{"compound": "α-cristobalite SiO2(101) with 4.9 NH2 per nm²", "system": "etch step (*O)SiF3 + HF(g) + NH3(g) → *OH + NH3(g) + SiF4(g) (HF breaking the last Si-O back bond, with NH3 as the proton's relay; once the site has reacted with 2 HF), 1.63 nm² cell", "method": "rev-vdW-DF2//r2SCAN+rVV10", "remark": "not checked against measurements; a better way to the gas may need less; the surface is metastable, as it has a lower form", "total desorption energy of the two gaseous products [eV]": 1.12}
{"compound": "Al2O3-covered GaN(0001)", "system": "O atom (bonded to 3 Al at 1.74 to 1.83 Å; 3.4 Å from the defect's centre; 1.4 Å into the amorphous Al2O3 from the interface at the N face (000-1) of GaN) at an N dangling bond (backed by three Ga) with O in place of the N (charge 0; 1.2 Å into the GaN from the interface at the N face (000-1) of GaN) in a stack", "method": "r2SCAN ΔSCF on HSE06 geometries", "remark": "atoms' shifts narrowly missed their lab check; one small model of the interface; the glass has partly ordered", "O 1s BE shift vs. the same atom without the defect [eV]": -0.07}
{"compound": "gaseous POCl3", "system": "name: phosphoryl chloride", "method": "binary-encounter-Bethe (BEB) theory on Hartree-Fock orbitals with an ωB97M-V threshold", "remark": "this method missed its lab check", "maximum total ionisation cross section by electron impact [Å²]": 12.2}
{"compound": "baddeleyite (ZrO2)", "system": "scandium-on-zirconium substitution paired with an interstitial hydrogen atom, charge +1, spin 1/2, about C1 symmetry, nucleus: Sc with 7 O at 2.11 to 2.27 Å and 1 H at 2.28 Å, part of the defect, 2.27 Å from the atom with the most spin", "method": "HSE", "remark": "transition-metal guests' couplings missed their lab check; a lower, rearranged state exists", "⁴⁵Sc hyperfine tensor eigenvalue closest to zero [MHz]": -9.75, "scandium-45 principal hyperfine parameter of second-largest magnitude [MHz]": -10.2, "principal ⁴⁵Sc hyperfine coupling constant (largest in magnitude) [MHz]": -10.9, "core-polarisation contribution to A_iso(⁴⁵Sc) [MHz]": 1.41}
{"compound": "a-Ga2O3", "system": "O atom (bonded to 3 Ga; 2.64 Å from the defect) at an O vacancy (charge 0; the missing O was bonded to 3 Ga; nearest metals Ga at 1.6 Å, Ga at 1.6 Å, Ga at 2.7 Å, Ga at 3.1 Å and Ga at 3.6 Å)", "method": "r²SCAN", "remark": "not checked against measurements; a learned potential made the glass; with the core hole its sign may differ", "initial-state chemical shift of the O 1s binding energy from its mean in the defect-free film [eV]": 0.28, "O 1s binding energy shift in the initial-state approximation, relative to the same atom without the defect [eV]": 0.22}
{"compound": "Zr-substituted perovskite PbTiO3 (6 Zr on Ti sites per 8 formula units)", "system": "one quasi-random supercell, relaxed to zero stress, SG Cc", "method": "LDA", "remark": "not checked against measurements", "calculated band gap [eV]": 2.6}
{"compound": "an extra La atom in amorphous SiO2 of ordinary density, built by bond switching", "system": "charge +2, Fermi level at mid-gap, mean over cells' lowest sites", "method": "HSE06 on r2SCAN geometries", "remark": "not checked against measurements; the glass is a bond-switching model", "solution energy relative to a free lanthanum atom [eV]": -4.95}
{"compound": "the aqueous oxidation of the Si-Si bond of SiH(OH)-Si on an edge of a ten-atom cage cut from silicon and capped with H, as on a (100) face (a cluster model of silicon) by H2SO5", "system": "3 further explicit waters, etchant at 1 mol/L, its parts already together, an alternative to the lowest path found, one-step oxidation", "method": "ωB97M-V/SMD//B3LYP-D4", "remark": "this method missed its lab check", "Gibbs free energy barrier at 25 °C (largest rise from the reactants or any preceding minimum) [kJ/mol]": 105.4}
{"compound": "AlN", "system": "lithium-on-aluminum substitution, spin-polarized, total moment 2 μB at charge state 0 and 1 μB at charge state -1", "method": "r²SCAN", "remark": "such values missed their lab check", "structural relaxation energy of the q = 0 state from the atomic positions of the q = -1 state [eV]": 0.45, "Huang–Rhys factor S for relaxation in charge state 0 from the geometry of charge state -1": 6.8, "effective phonon energy ħΩ in charge state 0, along the 0/-1 configuration coordinate [meV]": 50, "structural relaxation energy of the q = -1 state from the atomic positions of the q = 0 state [eV]": 0.51, "Huang–Rhys factor S for relaxation in charge state -1 from the geometry of charge state 0": 6.9, "effective phonon energy ħΩ in charge state -1, along the 0/-1 configuration coordinate [meV]": 60}
{"compound": "hafnon (HfSiO4)", "system": "vanadium-on-hafnium substitution, spin-polarized, total moment 2 μB at charge state -1 and 3 μB at charge state -2", "method": "r²SCAN", "remark": "such values missed their lab check", "structural relaxation energy of the q = -1 state from the atomic positions of the q = -2 state [eV]": 1.11, "Huang–Rhys factor S for relaxation in charge state -1 from the geometry of charge state -2": 24, "effective phonon energy ħΩ in charge state -1, along the -1/-2 configuration coordinate [meV]": 38, "structural relaxation energy of the q = -2 state from the atomic positions of the q = -1 state [eV]": 1.21, "Huang–Rhys factor S for relaxation in charge state -2 from the geometry of charge state -1": 29, "effective phonon energy ħΩ in charge state -2, along the -1/-2 configuration coordinate [meV]": 35}
{"compound": "hydroxylated bixbyite In2O3(111) (3.4 bridging OH per nm²) with adsorbed B2H6", "system": "molecular adsorption, coverage 0.56 nm⁻²", "method": "r2SCAN+rVV10", "remark": "at best metastable, as a reacted form is lower in r2SCAN+rVV10", "Bader net charge on the adsorbed molecule or its fragments [e]": 0.00, "E_vac(after adsorption) − E_vac(before adsorption) [eV]": -0.04}
{"compound": "reaction of adsorbed RhF6 with adsorbed Al to give adsorbed RhF5 and adsorbed AlF on Rh(111) pre-covered with 11.9 Al atoms per nm²", "system": "cell cross-section 1.01 nm^2", "method": "r2SCAN+rVV10//rev-vdW-DF2", "remark": "the same calculation in rev-vdW-DF2 missed its lab check on clean surfaces' barriers; it may split as it lands; the surface itself rearranges; the layer rearranges into a higher form than its reference, and a lower one may exist; the search may have missed a lower arrangement of the layer; the saddle is mainly another motion than the bond's breaking; the slab's lower magnetic state isn't used; further bonds break past the saddle", "activation energy relative to the separately adsorbed reactants [eV]": 0.54}
{"compound": "w-GaN:In with In at 16.7% of cation sites", "system": "uniform switching path through layered-hexagonal, (0001) film, ε_biax = +2%, one quasirandom Ga40In8N48 cell", "method": "r²SCAN", "remark": "not checked against measurements", "ferroelectric switching energy barrier [meV per formula unit]": 456.0, "reaction energy of polarization switching, E_final − E_initial, without dopant rearrangement [meV per formula unit]": 0.1, "spontaneous polarisation along c, taken as half the switched charge [μC/cm²]": 120.8}
{"compound": "short-circuited Pt(111)/wurtzite Al0.67Sc0.33N(0001)/Pt(111) capacitor", "system": "8 cation planes thick, ordered alloy with zigzag chains of the rarer cation, fcc Pt strained to fit the film, abrupt single-domain model, polarized from bottom to top, with one added H atom in the layer of cation plane 3 from the bottom, one per 55 Å², neutral cell, planes counted from the interface that the polarization points away from", "method": "r2SCAN+rVV10", "remark": "not checked against measurements", "local band energy relative to EF in cation plane 7, with the defect minus without [eV]": -0.18, "local band energy relative to EF in cation plane 8, with the defect minus without [eV]": -0.08}
{"compound": "Ti_3 cluster on the clean distorted cubic TaN(100) surface", "system": "most stable structure located, not reacted with the substrate", "method": "GGA-PBEsol", "remark": "the same calculation in r2SCAN+rVV10 missed its lab check; the intact adatom is only metastable; rests on an intact structure that is metastable against reacting with the surface; a soft, vacancy-free slab, unlike the real crystal", "cluster binding energy per atom vs. separated adatoms on the surface (positive = bound) [eV]": 0.79, "E_detach (one atom to an isolated adatom) [eV]": 1.11}
{"compound": "amorphous In-Ga-Zn oxide (In:Ga:Zn = 1:4:1)", "system": "O atom (bonded to 1 In and 2 Ga; 3.46 Å from the defect) at an O vacancy (charge 0; the missing O was bonded to 1 In and 2 Ga; nearest metals Ga at 1.3 Å, In at 1.9 Å, Ga at 2.0 Å, Zn at 3.3 Å and Ga at 3.4 Å)", "method": "r²SCAN", "remark": "such values missed their lab check; a learned potential made the glass", "oxygen-17 quadrupolar coupling C_Q [MHz]": 5.41, "ηQ": 0.67}
{"compound": "a single Ni adatom at a close-packed step of fcc Co(100)", "method": "RPBE", "first-neighbour Co distance at the step foot [Å]": 2.38, "net Bader charge at the bottom of the step [e]": -0.10, "Hirshfeld local magnetic moment magnitude at the bottom of the step [Bohr magnetons]": 0.83}
{"compound": "monoclinic HfO2", "system": "interstitial silicon atom", "method": "DD-RSH-CAM", "nearest-neighbour Si–O distance, charge state -2 [Å]": 1.82}
{"compound": "alpha-Al2O3", "system": "silver-on-aluminum substitution, charge -1, spin 1/2, about C1 symmetry, nucleus: O with 3 Al at 1.79 to 1.92 Å and 1 Ag at 2.31 Å, 2.31 Å from the atom with the most spin", "method": "r2SCAN on HSE06 geometries", "eQV_zz/h at the ¹⁷O nucleus [MHz]": 2.70, "Voronoi spin population of the atom [electrons]": 0.020}
{"compound": "polar orthorhombic (Pca21) ZrO2 with Nd on 6.25% of the cation sites and compensating vacancies on 1.56% of the O sites", "system": "(111) film at 0% biaxial strain, one quasi-random Zr30Nd2O63 cell, uniform polarization reversal with oxygen crossing the cation planes, through Pbcm", "method": "r2SCAN+rVV10", "remark": "4f levels left out", "volume per cation at the transition state [Å^3]": 33.91, "calculated band gap (at the transition state) [eV]": 3.8}
{"compound": "TiO2(110) (rutile, clean surface)", "system": "Cl atom (bonded to Ti of the surface) of reacted SiMe3Cl (split into C3H9Si (on O) and Cl (on Ti)), coverage 0.87 × 10¹⁴ cm⁻²", "method": "r2SCAN ΔSCF on r2SCAN+rVV10 geometries", "remark": "its lab check passed, but had no case like this; other products may be lower", "BE(Cl 2p3/2) relative to E_vac of the surface prior to adsorption (single-line experimental calibration) [eV]": 203.90}
{"compound": "bare amorphous InGaZnO4", "system": "one impact of a neutral 15 eV Ar atom, incident along the normal, on a line that passes 0.86 Å from O 2.0 Å below the top and 1.02 Å from Zn 2.0 Å below the top, slab at 0 K, depths below the host's highest atom, negative above it", "method": "r2SCAN molecular dynamics", "remark": "one trajectory, not a mean; a learned potential made the glass", "depth of the incident particle at 1.3 fs [Å]": -1.74, "depth of the incident particle at 8.9 fs [Å]": -1.09, "depth of the incident particle at 16.6 fs [Å]": -0.44, "depth of the incident particle at 24.4 fs [Å]": 0.21, "depth of the incident particle at 34.2 fs [Å]": 0.79, "depth of the incident particle at 38.6 fs [Å]": 0.88}
{"compound": "amorphous ternary oxide containing gallium and zinc in a mole ratio of 1 to 2", "system": "O atom (bonded to 1 Ga and 3 Zn; 2.77 Å from the defect) at an O vacancy holding one H (charge -1; as H on metal; the missing O was bonded to 4 Zn; nearest metals Zn at 1.7 Å, Zn at 2.0 Å, Zn at 2.3 Å, Zn at 2.7 Å and Zn at 3.3 Å)", "method": "r²SCAN", "remark": "such values missed their lab check; a learned potential made the glass; it may ionize in a larger cell; metals trap two of the electrons, and in HSE06 such forms are almost never as stable as charge +1; includes a lasting rearrangement of the glass", "oxygen-17 quadrupolar coupling C_Q [MHz]": -4.16, "ηQ": 0.62}
{"compound": "the reaction Mo(N(CH3)2)4* → Mo(N(CH3)2)3* + N(CH3)2* on Si-terminated tetragonal MoSi2(112) precovered with 4.8 I per nm²", "system": "1.65 nm² cell", "method": "harmonic transition-state theory on r2SCAN+rVV10//rev-vdW-DF2", "remark": "the same calculation in rev-vdW-DF2 missed its lab check on clean surfaces' barriers; the surface itself rearranges; the layer rearranges into a higher form than its reference, and a lower one may exist; any barrier to entering the layer is left out; only an estimate, as no saddle converged; may be too fast, as any rise to the separated fragments isn't counted", "base-10 logarithm of the reaction probability per incident gas molecule at 300 °C, if not blocked by the layer": -4.6}